Simulation summary

Calculations on Ge3C [R3m] with PET-OMat-S (machine-learned potential) yield a compression modulus of 82 GPa.
With PET-OMAD-S (machine-learned potential), we obtain for Hf3Ti2N5 [Immm] a compression modulus of 268 GPa.
With MACE-MPA-0 (machine-learned potential), we obtain for Al4AsP3 [P-43m] a compression modulus of 95 GPa.
Calculations on Ti4MoN5 [C2/m] with PET-MAD-S 1.6 (machine-learned potential) yield a compression modulus of 275 GPa.
Calculations on SnPtS2Se2 [Pm] with SevenNet-l3i5+D3(BJ) (machine-learned potential) yield a compression modulus of 44 GPa.
With GFN1-xTB (tight binding), we obtain for Pb6CdHgSe2Te6 [Imm2] a compression modulus of 79 GPa.
Calculations on CdHgSTe [P3m1] with Stillinger-Weber (force field) yield a compression modulus of 48 GPa.
Calculations on Li4CdP2 [R-3m] with PET-MAD-S 1.6 (machine-learned potential) yield a compression modulus of 33 GPa.
Calculations on Ta2MoN3 [R32] with PBEsol yield a compression modulus of 367 GPa.
Calculations on YLuO3 [R3c] with PBE yield a compression modulus of 146 GPa.
Calculations on Zr12Co2AlInSb2 [P-6] with MACE-MPA-0 (machine-learned potential) yield a compression modulus of 108 GPa.
With PBE, we obtain for θ-alumina [C2/m] a compression modulus of 184 GPa. In the lab, Al2O3 (sapphire, R-3c) shows a bulk modulus of 252 GPa (298 K).